{"compound": "low-density a-InGaZnO4 model with ρ = 5.24 g·cm⁻³", "system": "Zn atom (bonded to 4 O at 1.88 to 2.17 Å), defect-free, quenched sample 7", "method": "LAK on r2SCAN geometries", "remark": "such values missed their lab check; a learned potential made the glass", "quadrupole coupling C_Q of ⁶⁷Zn [MHz]": -24.5}